{"formula": "W3Nb2Ta4", "sg": "P-3m1", "xc": "r²SCAN", "worst-axis resistivity scaling figure of merit ρ_0 × λ [×10⁻¹⁶ Ω m²]": 7.71}
{"formula": "Ga5Sr6", "sg": "Immm", "xc": "r²SCAN", "worst-axis resistivity scaling figure of merit ρ_0 × λ [×10⁻¹⁶ Ω m²]": 62.9, "spin polarisation of the current [%]": -59}
{"formula": "In7Mg2Sr3", "sg": "R-3m", "xc": "r²SCAN", "worst-axis resistivity scaling figure of merit ρ_0 × λ [×10⁻¹⁶ Ω m²]": 24.5}
{"formula": "Y7Rh2Se2", "sg": "Imm2", "xc": "r²SCAN", "worst-axis resistivity scaling figure of merit ρ_0 × λ [×10⁻¹⁶ Ω m²]": 107}
{"formula": "Fe6TiGe", "sg": "P4/mmm", "xc": "r²SCAN", "worst-axis resistivity scaling figure of merit ρ_0 × λ [×10⁻¹⁶ Ω m²]": 18.3, "spin polarisation of the current [%]": 64}
{"formula": "Mg2Ca", "sg": "P6_3/mmc", "xc": "r²SCAN", "worst-axis resistivity scaling figure of merit ρ_0 × λ [×10⁻¹⁶ Ω m²]": 17.8}
{"formula": "Ag2Pt7La3", "sg": "R-3m", "xc": "r²SCAN", "worst-axis resistivity scaling figure of merit ρ_0 × λ [×10⁻¹⁶ Ω m²]": 24.4}
{"formula": "Ni6HfGe4", "sg": "P-6m2", "xc": "r²SCAN", "worst-axis resistivity scaling figure of merit ρ_0 × λ [×10⁻¹⁶ Ω m²]": 19.4}
{"formula": "YNi2Ga2", "sg": "P4/nmm", "xc": "r²SCAN", "worst-axis resistivity scaling figure of merit ρ_0 × λ [×10⁻¹⁶ Ω m²]": 20.2}
{"formula": "Y4TiIr5", "sg": "P4/mmm", "xc": "r²SCAN", "worst-axis resistivity scaling figure of merit ρ_0 × λ [×10⁻¹⁶ Ω m²]": 23.1}
{"formula": "Pt6ZrY", "sg": "P4/mmm", "xc": "r²SCAN", "worst-axis resistivity scaling figure of merit ρ_0 × λ [×10⁻¹⁶ Ω m²]": 20.7}
{"formula": "IrRh2", "sg": "Immm", "xc": "r²SCAN", "worst-axis resistivity scaling figure of merit ρ_0 × λ [×10⁻¹⁶ Ω m²]": 4.78}